Calculated properties

Na3AuO2 (sodium gold oxide) in #136 was studied in r²SCAN, where its density equals 4.65 g/cm³, its energy above competing phases equals -42 meV/atom and its cohesive energy equals 3.26 eV/atom.